Computed values

[r2SCAN on HSE06 geometries] beta-silicon nitride (space group P6₃/m), pair made of Si-site Ge and N-site O (Ge_Si–O_N), charge 0, spin 1/2, on the N site with 3 Si at a mean 1.73 Å, about Cs symmetry, nucleus: N with 2 Si at 1.72 Å and 1 Ge at 1.86 Å, 1.86 Å from the atom with the most spin, mean of 2 alike (remark: this charge is never the stable one): quadrupole coupling eQVzz/h of ¹⁴N = -2.38 MHz, net spin on the atom (in its Voronoi cell) = 0.082 electrons